Calculated properties

When rutile GeO2 (P42/mnm) with Ta on 6.25% of the Ge sites (2.2×10²¹ cm⁻³) (periodic array of neutral dopants, at the undoped r2SCAN lattice, no spin-orbit coupling) is calculated with TASK on r2SCAN geometries (remark: not checked against measurements), the calculated average energy of the spin-majority Ta d gap state, referenced to the valence-band maximum is 3.43 eV, the calculated low-energy edge of the majority-spin tantalum d level in the forbidden gap, referenced to the valence band top is 3.32 eV, the calculated highest energy of the majority-spin Ta d-like gap state above the top of the valence band is 3.51 eV, the majority-spin in-gap Ta d level occupation is 100 % and the share on Ta of the majority-spin Ta d level in the gap is 77 %.